Simulation summary

We ran r²SCAN+rVV10 on Sn3MgCa4 (I4/mcm) and found that its minimum directional plasma frequency is 0.77 eV, its largest principal plasma frequency is 2.21 eV, its plasma frequency ωp along a is 2.21 eV, its plasma frequency for light polarized along b is 2.21 eV, its c-axis plasma frequency is 0.77 eV and its Fermi velocity (RMS average) is 4.68 10⁵ m/s.
When Ir2Ho2Si (C2/c) is calculated with r2SCAN meta-GGA, the minimum directional plasma frequency is 2.33 eV, the largest principal plasma frequency is 3.62 eV, the plasma frequency ωp along a is 2.57 eV, the plasma frequency for light polarized along b is 2.51 eV, the c-axis plasma frequency is 3.58 eV and the Fermi velocity (RMS average) is 3.07 10⁵ m/s.
When La4Cu3Bi8 (P-42m) is calculated with r2SCAN meta-GGA, the minimum directional plasma frequency is 1.80 eV, the largest principal plasma frequency is 5.23 eV, the plasma frequency ωp along a is 5.23 eV, the plasma frequency for light polarized along b is 5.23 eV, the c-axis plasma frequency is 1.80 eV and the Fermi velocity (RMS average) is 7.70 10⁵ m/s.
We ran r2SCAN meta-GGA on CdTi2C MAX phase and found that its minimum directional plasma frequency is 1.79 eV, its largest principal plasma frequency is 4.94 eV, its plasma frequency ωp along a is 4.94 eV, its plasma frequency for light polarized along b is 4.94 eV, its c-axis plasma frequency is 1.79 eV and its Fermi velocity (RMS average) is 4.77 10⁵ m/s.
When V3P (P42/n) is calculated with r2SCAN meta-GGA, the minimum directional plasma frequency is 1.73 eV, the largest principal plasma frequency is 1.81 eV, the plasma frequency ωp along a is 1.81 eV, the plasma frequency for light polarized along b is 1.81 eV, the c-axis plasma frequency is 1.73 eV and the Fermi velocity (RMS average) is 1.58 10⁵ m/s.
We ran r2SCAN meta-GGA on PtPdTe3 (R-3m) and found that its minimum directional plasma frequency is 2.41 eV, its largest principal plasma frequency is 4.09 eV, its plasma frequency ωp along a is 4.09 eV, its plasma frequency for light polarized along b is 4.09 eV, its c-axis plasma frequency is 2.41 eV and its Fermi velocity (RMS average) is 5.98 10⁵ m/s.
We ran r2SCAN meta-GGA on Nb2HfP (I-4) and found that its minimum directional plasma frequency is 1.87 eV, its largest principal plasma frequency is 1.89 eV, its plasma frequency ωp along a is 1.87 eV, its plasma frequency for light polarized along b is 1.87 eV, its c-axis plasma frequency is 1.89 eV and its Fermi velocity (RMS average) is 1.91 10⁵ m/s.
When Fe3Ca8N8 (C2/m) is calculated with r2SCAN meta-GGA, the minimum directional plasma frequency is 0.61 eV, the largest principal plasma frequency is 1.17 eV, the plasma frequency ωp along a is 0.68 eV, the plasma frequency for light polarized along b is 1.01 eV, the c-axis plasma frequency is 1.17 eV and the Fermi velocity (RMS average) is 2.19 10⁵ m/s.
We ran r²SCAN+rVV10 on Zn6Ba5 (Cmmm) and found that its minimum directional plasma frequency is 1.67 eV, its largest principal plasma frequency is 3.28 eV, its plasma frequency ωp along a is 3.28 eV, its plasma frequency for light polarized along b is 1.67 eV, its c-axis plasma frequency is 2.24 eV and its Fermi velocity (RMS average) is 2.86 10⁵ m/s.
When Cu3SiTe4 (I-42m) is calculated with r²SCAN+rVV10, the minimum directional plasma frequency is 3.13 eV, the largest principal plasma frequency is 3.19 eV, the plasma frequency ωp along a is 3.19 eV, the plasma frequency for light polarized along b is 3.19 eV, the c-axis plasma frequency is 3.13 eV and the Fermi velocity (RMS average) is 4.42 10⁵ m/s.
When SnHf3N (Cmcm) is calculated with r2SCAN meta-GGA, the minimum directional plasma frequency is 2.20 eV, the largest principal plasma frequency is 4.85 eV, the plasma frequency ωp along a is 4.85 eV, the plasma frequency for light polarized along b is 2.20 eV, the c-axis plasma frequency is 2.81 eV and the Fermi velocity (RMS average) is 4.21 10⁵ m/s.
We ran r2SCAN meta-GGA on Ir3Y4Ge (Pmm2) and found that its minimum directional plasma frequency is 1.51 eV, its largest principal plasma frequency is 3.29 eV, its plasma frequency ωp along a is 3.29 eV, its plasma frequency for light polarized along b is 2.47 eV, its c-axis plasma frequency is 1.51 eV and its Fermi velocity (RMS average) is 3.29 10⁵ m/s.